DFT results

cubic ordered CsK0.25Rb0.75Te (space group P-43m) was studied in B3PW91 (remark: doubtful: it includes the strain energy of another functional's geometry), where its CsRbTe–CsKTe mixing energy (F-43m endmembers as reference) equals 0.364 meV/atom.